Simulation summary

Fe2Rh6B (Fm-3m)
functional: r2SCAN
volume dependence of the magnetic moment, ∂ln m/∂ln V: 0.54
inverse volume compressibility: 238 GPa

Au3Ga2Bi (Pmmn)
functional: r2SCAN
optical absorption per unit volume of a small spherical particle in water between 400 and 700 nm: 11 μm²/μm³
optical absorption per unit volume of a small spherical particle in water between 700 and 1350 nm: 2.9 μm²/μm³

P3Ru (P-1, no. 2)
functional: r2SCAN shifted to the HSE06 gap
calculated absorption onset relative to the band gap: 0.29 eV
direct absorption edge (α = 10 μm⁻¹): 2.70 eV
direct contribution to the absorption coefficient at 589 nm: 0.035 per μm
maximum theoretical PV efficiency for a 0.5-micrometer-thick absorber (direct absorption only): 15.8 %

Y4Co3Ni (Pmm2)
functional: r2SCAN
bulk modulus K: 70 GPa

Ga2MgNiPd4 (P4/mmm, no. 123)
functional: r2SCAN
mean atomic volume: 14.1 Å³ per atom

BSb6Ti10 (P-31m, no. 162)
functional: r2SCAN
Ti 3d PDOS per atom integrated over occupied states: 3.1
centre of gravity of the occupied Ti 3d states with respect to the Fermi energy: -1.75 eV
B 2p PDOS per atom integrated over occupied states: 2.7
centre of gravity of the occupied B 2p states with respect to the Fermi energy: -2.43 eV
Sb 5s PDOS per atom integrated over occupied states: 1.5
centre of gravity of the occupied Sb 5s states with respect to the Fermi energy: -10.63 eV

CuC5NH3I4 (P-1)
functional: r2SCAN+rVV10 shifted to the HSE06 gap
refractive index extrapolated to infinite wavelength: 2.23
high-frequency dielectric constant: 4.98
refractive index at 589 nm: 2.70
long-wavelength birefringence: 0.671
birefringence Δn at 589 nm: 1.409
direct absorption edge (α = 1 μm⁻¹): 2.08 eV

Ge4Ni4ScTi2 (Immm, no. 71)
functional: r2SCAN
absorptive part of the interband relative permittivity at 0.5 eV: 37
absorptive part of the interband relative permittivity at 0.75 eV: 23
absorptive part of the interband relative permittivity at 1 eV: 26
absorptive part of the interband relative permittivity at 1.25 eV: 27
absorptive part of the interband relative permittivity at 1.5 eV: 28
absorptive part of the interband relative permittivity at 2 eV: 24